DFT results

## 4H-silicon carbide, Hg_{Si} defect, on the hexagonal site of Si, net spin 2 μB at charge 0 and 1 μB at charge -1
HSE06 hybrid DFT results
remark: the carrier changes its orbital on the way; from an extrapolated curve; such barriers missed their lab check, and real ones can be far lower
classical capture barrier from the configuration-coordinate curves (hole capture at charge -1): 0.62 eV

## monoclinic zirconia, V_{O} defect, on the O site with 3 Zr neighbours at a mean 2.09 Å, net spin 1 μB at charge +1 and 0 μB at charge 0, in a metastable form at charge 0
DD-r2SCAN results
remark: such barriers missed their lab check, and real ones can be far lower
classical capture barrier from the configuration-coordinate curves (electron capture at charge +1): 0.11 eV
Marcus capture barrier (electron capture at charge +1): 0.08 eV